Simulation summary

AlCu6Ge (P-6m2) | SevenNet-0 (machine-learned potential) | shear modulus (Hill average): 24.29 GPa | Young's modulus (Hill average): 68.15 GPa | elastic constant C11: 144.1 GPa | elastic constant C12: 96.79 GPa | elastic constant C13: 99.40 GPa | elastic constant C33: 177.2 GPa
In3GaTe2Se2 (R3m), +0.75% shear strain between [1-100] and [11-20] | r²SCAN+D3(BJ) (remark: without LO-TO splitting) | highest zone-center phonon: 244 cm⁻¹
AlIrOsZr (F-43m) | r2SCAN | volume: 15.6 Å³ per atom
Sn3HfSSe7 (P3m1), +2.4% biaxial strain in the (0001) plane | B3LYP | calculated band gap: 1.58 eV